Computed values

WHfMo2Se8 in Pmm2 by SCAN (remark: doubtful: it includes the strain energy of another functional's geometry) => E$_{mix}$ (ref. WMo$_{3}$Se$_{8}$ and WHf$_{3}$Se$_{8}$, both Pmm2) 46.46 meV/atom